Relaxed structures from a DFT study of CO2 adsorbed on hydroxylated wurtzite ZnO(0001), with 5.6 bridging OH per nm²

They can include metastable forms and reference structures, such as a clean host or a free molecule. Learned potentials proposed many of the starting structures, and made any amorphous part.

A slab (CH12O56Zn48), relaxed in r2SCAN+rVV10 with the first 54 atoms held:
117
Lattice="11.174 0 0 -5.587 9.677 0 0 0 29" pbc="T T F"
H 0.863 1.576 5
H 6.45 1.576 5
H 0.863 4.802 5
H 6.45 4.801 5
H 0.863 8.027 5
H 6.45 8.027 5
O 0.86 1.577 5.964
O 6.447 1.577 5.964
O 3.672 3.197 5.997
O 9.259 3.197 5.997
O 0.86 4.803 5.964
O 6.447 4.803 5.964
O -1.915 6.423 5.997
O 3.672 6.423 5.997
O 0.86 8.028 5.964
O 6.447 8.029 5.964
O -1.915 9.648 5.997
O 3.672 9.649 5.997
Zn 4.475 1.585 6.592
Zn 10.062 1.585 6.592
Zn 1.898 3.19 6.626
Zn 7.486 3.19 6.626
Zn -1.112 4.81 6.592
Zn 4.475 4.81 6.592
Zn -3.688 6.416 6.626
Zn 1.899 6.416 6.626
Zn -1.112 8.036 6.592
Zn 4.475 8.036 6.592
Zn -3.688 9.642 6.626
Zn 1.898 9.642 6.626
O 4.606 1.587 8.586
O 10.193 1.587 8.586
O 1.752 3.179 8.559
O 7.339 3.179 8.559
O -0.981 4.812 8.586
O 4.606 4.812 8.586
O 1.752 6.405 8.559
O 7.339 6.405 8.559
O -0.981 8.038 8.586
O 4.606 8.038 8.586
O -3.836 9.63 8.559
O 1.752 9.63 8.559
Zn 3.638 3.2 9.166
Zn 9.225 3.2 9.166
Zn -1.949 6.425 9.166
Zn 3.638 6.425 9.166
Zn -1.949 9.651 9.166
Zn 3.638 9.651 9.166
Zn 0.864 1.565 9.272
Zn 6.451 1.565 9.272
Zn 0.864 4.791 9.272
Zn 6.451 4.79 9.272
Zn 0.864 8.016 9.272
Zn 6.451 8.016 9.272
O 9.205 0 11.122
O 3.612 3.171 11.113
O 9.187 3.189 11.145
O -2.005 6.39 11.144
O 3.573 6.421 11.123
O -1.995 9.606 11.138
O 0.89 1.549 11.233
O 6.461 1.59 11.215
O 0.879 4.824 11.242
O 6.449 4.809 11.213
O 6.464 8.029 11.216
O 0.884 8.06 11.246
Zn 4.555 1.551 11.695
Zn 4.544 4.805 11.687
Zn -1.036 7.996 11.714
Zn 4.553 8.04 11.683
Zn 10.16 1.592 11.767
Zn -1.034 4.792 11.755
Zn 7.41 0.014 11.914
Zn 1.799 3.179 11.865
Zn 7.357 3.206 11.919
Zn 1.785 6.447 11.935
Zn 7.337 6.415 11.94
Zn -3.798 9.608 11.962
O 4.52 1.49 13.62
O 4.455 4.785 13.604
O 4.476 8.027 13.584
O 10.204 1.631 13.71
O -0.996 4.77 13.71
O -1.026 7.898 13.665
O 1.837 3.179 13.843
O 7.456 0.093 13.904
O 7.319 3.233 13.895
O 7.291 6.411 13.917
O 1.756 6.511 13.999
O -3.763 9.565 13.98
Zn 3.726 3.132 14.319
Zn -1.995 6.342 14.306
Zn 3.708 6.424 14.337
Zn 9.19 3.176 14.362
Zn 0.865 4.799 14.383
Zn 0.777 8.201 14.393
Zn -1.848 9.545 14.356
Zn 3.767 9.666 14.424
Zn 0.852 1.531 14.461
Zn 6.269 1.612 14.568
Zn 6.202 4.795 14.57
Zn 6.181 7.998 14.641
O 5.277 3.12 15.675
O 5.244 6.316 15.693
O -0.223 9.52 15.664
O 5.059 9.242 15.85
O 0.596 2.236 16.329
O -1.464 3.129 16.297
C -0.184 3.25 16.329
O 0.333 4.46 16.306
O -1.594 6.177 16.323
H 10.931 0.315 16.392
H -0.839 5.486 16.391
H 5.136 3.103 16.625
H 5.101 6.468 16.631
H -0.305 9.37 16.61
H -2.319 5.775 16.814

A slab (CH12O56Zn48), relaxed in r2SCAN+rVV10 with the first 54 atoms held:
117
Lattice="11.174 0 0 -5.587 9.677 0 0 0 29" pbc="T T F"
H 0.863 1.576 5
H 6.45 1.576 5
H 0.863 4.802 5
H 6.45 4.801 5
H 0.863 8.027 5
H 6.45 8.027 5
O 0.86 1.577 5.964
O 6.447 1.577 5.964
O 3.672 3.197 5.997
O 9.259 3.197 5.997
O 0.86 4.803 5.964
O 6.447 4.803 5.964
O -1.915 6.423 5.997
O 3.672 6.423 5.997
O 0.86 8.028 5.964
O 6.447 8.029 5.964
O -1.915 9.648 5.997
O 3.672 9.649 5.997
Zn 4.475 1.585 6.592
Zn 10.062 1.585 6.592
Zn 1.898 3.19 6.626
Zn 7.486 3.19 6.626
Zn -1.112 4.81 6.592
Zn 4.475 4.81 6.592
Zn -3.688 6.416 6.626
Zn 1.899 6.416 6.626
Zn -1.112 8.036 6.592
Zn 4.475 8.036 6.592
Zn -3.688 9.642 6.626
Zn 1.898 9.642 6.626
O 4.606 1.587 8.586
O 10.193 1.587 8.586
O 1.752 3.179 8.559
O 7.339 3.179 8.559
O -0.981 4.812 8.586
O 4.606 4.812 8.586
O 1.752 6.405 8.559
O 7.339 6.405 8.559
O -0.981 8.038 8.586
O 4.606 8.038 8.586
O -3.836 9.63 8.559
O 1.752 9.63 8.559
Zn 3.638 3.2 9.166
Zn 9.225 3.2 9.166
Zn -1.949 6.425 9.166
Zn 3.638 6.425 9.166
Zn -1.949 9.651 9.166
Zn 3.638 9.651 9.166
Zn 0.864 1.565 9.272
Zn 6.451 1.565 9.272
Zn 0.864 4.791 9.272
Zn 6.451 4.79 9.272
Zn 0.864 8.016 9.272
Zn 6.451 8.016 9.272
O 3.578 3.194 11.12
O 9.172 3.166 11.144
O -1.994 6.379 11.142
O 3.619 6.452 11.123
O -1.975 9.622 11.112
O 3.605 9.643 11.148
O 0.884 1.599 11.24
O 6.451 1.58 11.211
O 0.879 4.837 11.248
O 6.466 4.807 11.212
O 0.875 8.047 11.216
O 6.474 7.999 11.234
Zn 4.546 1.578 11.688
Zn -1.039 4.77 11.727
Zn 4.556 4.813 11.678
Zn -1.032 8.002 11.695
Zn 10.146 1.57 11.754
Zn 4.573 8.043 11.771
Zn 1.79 3.223 11.927
Zn 7.336 3.19 11.932
Zn 1.823 6.467 11.909
Zn -3.787 9.63 11.863
Zn 1.775 9.661 11.925
Zn 7.375 6.383 11.966
O 4.461 1.554 13.603
O 4.48 4.795 13.577
O -1.066 7.941 13.622
O 10.193 1.554 13.708
O -1.03 4.671 13.687
O 4.612 8.076 13.72
O -3.75 9.627 13.838
O 7.34 0.013 13.905
O 7.286 3.188 13.898
O 1.868 6.55 13.901
O 1.767 3.3 13.985
O 7.406 6.341 13.986
Zn 9.166 3.109 14.311
Zn 3.713 3.193 14.339
Zn -1.863 9.586 14.322
Zn 0.875 1.598 14.383
Zn 0.785 4.981 14.381
Zn -1.854 6.325 14.36
Zn 3.766 6.424 14.419
Zn 3.629 9.626 14.358
Zn 6.445 7.991 14.462
Zn 6.209 1.575 14.58
Zn 6.18 4.763 14.647
Zn 0.686 8.072 14.556
O 5.242 3.081 15.685
O -0.228 6.28 15.677
O -0.306 9.566 15.671
O 5.036 5.989 15.857
C 11.092 0.109 16.332
O 9.782 0.198 16.297
O 0.609 1.196 16.319
O 9.308 2.764 16.344
O 6.065 8.636 16.327
H 9.453 1.756 16.404
H 5.315 6.747 16.388
H 5.135 3.231 16.628
H -0.272 6.246 16.636
H -0.436 9.572 16.624
H -1.035 3.097 16.704

A slab (CH12O56Zn48), relaxed in r2SCAN+rVV10 with the first 54 atoms held:
117
Lattice="11.174 0 0 -5.587 9.677 0 0 0 29" pbc="T T F"
H 0.863 1.576 5
H 6.45 1.576 5
H 0.863 4.802 5
H 6.45 4.801 5
H 0.863 8.027 5
H 6.45 8.027 5
O 0.86 1.577 5.964
O 6.447 1.577 5.964
O 3.672 3.197 5.997
O 9.259 3.197 5.997
O 0.86 4.803 5.964
O 6.447 4.803 5.964
O -1.915 6.423 5.997
O 3.672 6.423 5.997
O 0.86 8.028 5.964
O 6.447 8.029 5.964
O -1.915 9.648 5.997
O 3.672 9.649 5.997
Zn 4.475 1.585 6.592
Zn 10.062 1.585 6.592
Zn 1.898 3.19 6.626
Zn 7.486 3.19 6.626
Zn -1.112 4.81 6.592
Zn 4.475 4.81 6.592
Zn -3.688 6.416 6.626
Zn 1.899 6.416 6.626
Zn -1.112 8.036 6.592
Zn 4.475 8.036 6.592
Zn -3.688 9.642 6.626
Zn 1.898 9.642 6.626
O 4.606 1.587 8.586
O 10.193 1.587 8.586
O 1.752 3.179 8.559
O 7.339 3.179 8.559
O -0.981 4.812 8.586
O 4.606 4.812 8.586
O 1.752 6.405 8.559
O 7.339 6.405 8.559
O -0.981 8.038 8.586
O 4.606 8.038 8.586
O -3.836 9.63 8.559
O 1.752 9.63 8.559
Zn 3.638 3.2 9.166
Zn 9.225 3.2 9.166
Zn -1.949 6.425 9.166
Zn 3.638 6.425 9.166
Zn -1.949 9.651 9.166
Zn 3.638 9.651 9.166
Zn 0.864 1.565 9.272
Zn 6.451 1.565 9.272
Zn 0.864 4.791 9.272
Zn 6.451 4.79 9.272
Zn 0.864 8.016 9.272
Zn 6.451 8.016 9.272
O 3.582 3.172 11.128
O 9.19 3.22 11.138
O -1.966 6.437 11.12
O 3.627 6.396 11.127
O -2.013 9.621 11.122
O 3.571 9.639 11.148
O 0.861 1.597 11.22
O 6.486 1.577 11.247
O 0.876 4.776 11.23
O 6.471 4.804 11.219
O 0.896 8.025 11.25
O 6.445 8.032 11.202
Zn 4.549 1.555 11.664
Zn 10.131 1.584 11.698
Zn -1.027 4.835 11.749
Zn 4.562 4.769 11.705
Zn -1.026 8.038 11.738
Zn 4.555 8.028 11.725
Zn 7.386 3.212 11.924
Zn 1.812 6.376 11.883
Zn 7.39 6.44 11.885
Zn -3.843 9.645 11.905
Zn 1.788 3.177 11.98
Zn 1.778 9.639 11.98
O 4.552 1.467 13.584
O 10.046 1.593 13.628
O 4.576 4.676 13.64
O -1.063 4.905 13.684
O 4.527 8.006 13.654
O -0.99 8.091 13.68
O 7.41 6.47 13.828
O 1.894 6.319 13.865
O -3.9 9.668 13.865
O 1.821 3.161 13.98
O 7.393 3.266 13.952
O 1.741 9.639 14.084
Zn -1.855 3.253 14.327
Zn 3.789 6.335 14.304
Zn -2.015 9.637 14.275
Zn 6.303 1.675 14.447
Zn 3.74 3.077 14.383
Zn 6.362 4.915 14.428
Zn 0.81 7.88 14.404
Zn 3.721 9.623 14.356
Zn -1.891 6.527 14.468
Zn 0.641 1.574 14.569
Zn 0.71 4.788 14.589
Zn 6.327 8.025 14.632
O -0.296 3.203 15.699
O 5.372 6.316 15.652
O -0.038 6.489 15.708
O 5.287 9.643 15.717
O 5.202 2.771 15.797
O -2.858 7.613 16.172
O -1.764 9.58 16.301
H 4.896 2.246 16.544
H 5.34 6.202 16.605
H -0.42 3.209 16.652
H -0.121 6.544 16.665
H 5.181 9.656 16.672
C -2.197 8.487 16.769
O -1.902 8.227 18.071
H -1.399 8.986 18.389
